{"formula": "Cs2PbHgCl6", "sg": "Fm-3m", "xc": "HSE06", "energy of formation [eV/atom]": -1.44}